First-principles data

r²SCAN+rVV10 gives BCl3 adsorbed on Si(100)-(2×1), with one Br on each dimer atom (coverage 0.85 per nm², intact) a shortest nonbonded distance from adsorbate B to surface Br of 3.44 Å and a largest change in B-Cl bond length on adsorption of 0.005 Å.